Calculated properties

[r2SCAN-D4/SMD//B3LYP-D4] Ge(SiH3)3-H + H2O2 + HF in water, oxidation at the Ge-H bond (cluster model of SiGe), microsolvated by 3 additional waters, 1 M etchant with its components preassociated, oxidation in a single step (remark: this method missed its lab check; B3LYP-D4 and ωB97M-V disagree, so the saddle may be misplaced; ωB97M-V's barriers for Ge and SiGe are far above those from measured etch rates): largest free energy barrier at 25 °C measured from the reactants or any preceding minimum = 78.7 kJ mol⁻¹, log10 of the Eyring rate constant per bond (s⁻¹) at 25 °C and 1 M preassociated etchant = -1.0
[LC-ωPBE-D3(BJ)/SMD//B3LYP-D4] the aqueous cleavage of the Si-H bond of Si(OH)3-H by NH2O⁻, 3 further explicit waters, etchant at 1 mol/L, associative path (remark: this method missed its lab check): largest free energy barrier at 25 °C measured from the reactants or any preceding minimum = 70.4 kJ mol⁻¹, log10 of the pseudo-first-order Eyring rate constant per bond in s⁻¹ at 25 °C and 1 mol/L etchant = 0.5
[ωB97M-V/SMD//B3LYP-D4] the aqueous oxidation of the In-As bond of In(OH)2(H2O)-AsH2 (a cluster model of InAs) by HO2⁻, 3 further explicit waters, etchant at 1 mol/L, a second alternative to the lowest path found, multistep oxidation (remark: this method missed its lab check; probably too high, as this functional overestimates saddles with a long O-O bond; the metal has fewer neighbors than in many solids, so may react far more easily than its film; the metal may hold too few waters; ωB97M-V's barriers on metals are below measured ones): largest free energy barrier at 25 °C measured from the reactants or any preceding minimum = 121.5 kJ mol⁻¹
[ωB97M-V/SMD//B3LYP-D4] attack of the HO2⁻ anion on the Si-N bond of the silicon nitride model cluster Si(NH2)F2-N(SiH3)2 in aqueous solution, cleaving it with the O-O bond of the anion preserved, 3 added explicit waters, c(etchant) = 1 mol/L, along the associative path (remark: this method missed its lab check; probably overstates the barrier, as another protonated group would leave first; ωB97M-V's Si-N barriers are far below those from measured etch rates): largest free energy barrier at 25 °C measured from the reactants or any preceding minimum = 52.4 kJ mol⁻¹, log10 of the pseudo-first-order Eyring rate constant per bond in s⁻¹ at 25 °C and 1 mol/L etchant = 3.6
[PBE0-D3(BJ)/SMD//B3LYP-D4] the aqueous cleavage of the Si-N bond of Si(NHSiH3)(NH2)2-NH2 (a cluster model of silicon nitride) by H2F3⁻, 3 further explicit waters, etchant at 1 mol/L, an alternative to the lowest path found, associative path (remark: this method missed its lab check; ωB97M-V's Si-N barriers are far below those from measured etch rates): largest free energy barrier at 25 °C measured from the reactants or any preceding minimum = 30.7 kJ mol⁻¹
[LC-ωPBE-D3(BJ)/SMD//B3LYP-D4] wet-chemical oxidation of the Si-H bond in a Si(SiH3)3-H cluster representing silicon by aqueous HO2⁻, 4 additional explicit water molecules, 1 M etchant, stepwise oxidation (remark: this method missed its lab check): largest free energy barrier at 25 °C measured from the reactants or any preceding minimum = 122.8 kJ mol⁻¹, log10 of the pseudo-first-order Eyring rate constant per bond in s⁻¹ at 25 °C and 1 mol/L etchant = -8.7
[r2SCAN-D4/SMD//B3LYP-D4] aqueous Zr(OH)F2-OZr(OH)3 + HF2⁻ reaction (Zr–O cleavage, ZrO2 cluster model), alternative path (not the lowest found) with the incoming ligand adding to the metal first, 3 extra explicit waters, 1 M etchant (remark: this method missed its lab check; the metal has fewer neighbors than in many solids, so may react far more easily than its film; the metal may hold too few waters; ωB97M-V's barriers on metals are below measured ones; forms with a further bridge, which can be much lower, were left out): largest free energy barrier at 25 °C measured from the reactants or any preceding minimum = 42.3 kJ mol⁻¹
[LC-ωPBE-D3(BJ)/SMD//B3LYP-D4] HF2⁻/NH4⁺ attack on the Si–N bond of Si(OSiH3)3–NHSiH3 (SiON cluster model) in water, 3 additional explicit water molecules, 1 M preassociated etchant, associative pathway (remark: this method missed its lab check; ωB97M-V's Si-N barriers are far below those from measured etch rates): largest free energy barrier at 25 °C measured from the reactants or any preceding minimum = 53.4 kJ mol⁻¹, log10 of the Eyring rate constant per bond (s⁻¹) at 25 °C and 1 M preassociated etchant = 3.4